First-principles data

r2SCAN+rVV10 gives vacancy-ordered double perovskite cesium titanium(IV) bromide an average volume of cesium atoms by Bader partitioning of 36.1 Å³, an average volume of titanium atoms by Bader partitioning of 9.1 Å³ and an average volume of bromine atoms by Bader partitioning of 36.2 Å³.
r2SCAN+rVV10 predicts that C₁₅H₁₂CdN₄O₄ in P1̄ has an average volume of cadmium atoms by Bader partitioning of 15.3 Å³, an average volume of carbon atoms by Bader partitioning of 9.8 Å³, an average volume of oxygen atoms by Bader partitioning of 16.1 Å³, an average volume of nitrogen atoms by Bader partitioning of 12.5 Å³ and an average volume of hydrogen atoms by Bader partitioning of 5.7 Å³.
r2SCAN meta-GGA predicts that Ba6Sc2W3O18 in R-3m has an average volume of barium atoms by Bader partitioning of 21.6 Å³, an average volume of scandium atoms by Bader partitioning of 8.4 Å³, an average volume of tungsten atoms by Bader partitioning of 8.6 Å³ and an average volume of oxygen atoms by Bader partitioning of 13.1 Å³.
r2SCAN meta-GGA gives NdCrOS₂ in C2/m an average volume of neodymium atoms by Bader partitioning of 16.9 Å³, an average volume of chromium atoms by Bader partitioning of 9.5 Å³, an average volume of oxygen atoms by Bader partitioning of 12.0 Å³ and an average volume of sulfur atoms by Bader partitioning of 23.0 Å³.
r2SCAN meta-GGA gives La₂Ga₃Si in P6̄m2 an average volume of lanthanum atoms by Bader partitioning of 23.8 Å³, an average volume of gallium atoms by Bader partitioning of 22.4 Å³ and an average volume of silicon atoms by Bader partitioning of 24.3 Å³.
r2SCAN+rVV10 gives CaLa2AlN in P4/mmm an average volume of calcium atoms by Bader partitioning of 14.9 Å³, an average volume of lanthanum atoms by Bader partitioning of 25.2 Å³, an average volume of aluminum atoms by Bader partitioning of 44.7 Å³ and an average volume of nitrogen atoms by Bader partitioning of 16.4 Å³.
r2SCAN meta-GGA gives TlMgRuF₆ in Cm an average volume of thallium atoms by Bader partitioning of 33.3 Å³, an average volume of magnesium atoms by Bader partitioning of 4.4 Å³, an average volume of ruthenium atoms by Bader partitioning of 12.4 Å³ and an average volume of fluorine atoms by Bader partitioning of 14.4 Å³.
r2SCAN meta-GGA gives Sc₂ZrRh₅B₂ in P4/mbm an average volume of scandium atoms by Bader partitioning of 10.1 Å³, an average volume of zirconium atoms by Bader partitioning of 12.6 Å³, an average volume of rhodium atoms by Bader partitioning of 18.4 Å³ and an average volume of boron atoms by Bader partitioning of 8.0 Å³.
r2SCAN meta-GGA gives LaY₂Al₂ in P4/mbm an average volume of lanthanum atoms by Bader partitioning of 31.3 Å³, an average volume of yttrium atoms by Bader partitioning of 19.7 Å³ and an average volume of aluminum atoms by Bader partitioning of 32.8 Å³.
r2SCAN meta-GGA predicts that Na₂Pd(NO₃)₄ in P2₁/c has an average volume of sodium atoms by Bader partitioning of 8.8 Å³, an average volume of palladium atoms by Bader partitioning of 16.1 Å³, an average volume of nitrogen atoms by Bader partitioning of 5.8 Å³ and an average volume of oxygen atoms by Bader partitioning of 15.1 Å³.
r2SCAN+U predicts that NbVO4 in P2/c has an average volume of niobium atoms by Bader partitioning of 9.1 Å³, an average volume of vanadium atoms by Bader partitioning of 7.9 Å³ and an average volume of oxygen atoms by Bader partitioning of 12.1 Å³.
r2SCAN+rVV10 predicts that Mg₃HgPo₄ in P4̄3m has an average volume of magnesium atoms by Bader partitioning of 8.3 Å³, an average volume of mercury atoms by Bader partitioning of 31.9 Å³ and an average volume of polonium atoms by Bader partitioning of 59.4 Å³.
r2SCAN meta-GGA predicts that Ba₂NF in R3m has an average volume of barium atoms by Bader partitioning of 26.9 Å³, an average volume of nitrogen atoms by Bader partitioning of 19.2 Å³ and an average volume of fluorine atoms by Bader partitioning of 18.0 Å³.
r2SCAN meta-GGA predicts that Ba₅Mg₄Ag in P4/mmm has an average volume of barium atoms by Bader partitioning of 35.4 Å³, an average volume of magnesium atoms by Bader partitioning of 45.9 Å³ and an average volume of silver atoms by Bader partitioning of 42.2 Å³.
r2SCAN+rVV10 predicts that Sc₄MgSb₅ in Immm has an average volume of scandium atoms by Bader partitioning of 12.2 Å³, an average volume of magnesium atoms by Bader partitioning of 6.9 Å³ and an average volume of antimony atoms by Bader partitioning of 39.6 Å³.
r2SCAN meta-GGA predicts that TbBe₁₃ in Fm3̄c has an average volume of terbium atoms by Bader partitioning of 16.1 Å³ and an average volume of beryllium atoms by Bader partitioning of 9.0 Å³.